First-principles data

At the PBE0-D3(BJ) level, the gas-phase reaction ZnCpMe → ZnMe + Cp shows a minimum Zn-C distance to the leaving ligand in the reactant of 2.253 Å, a largest Zn-C separation between the centre and the leaving ligand in the reactant of 2.261 Å, a total Wiberg-Mayer bond order to the leaving ligand of 0.40, a q_Bader(leaving ligand) in the reactant of -0.53 e and a vertical electronic dissociation energy (unrelaxed fragments) of 327 kJ mol⁻¹.